DFT results

[EV93] K2NiF4-type Ba₂ZrO₄, -1.5% (001) biaxial strain: theoretical direct gap Eg,dir = 3.606 eV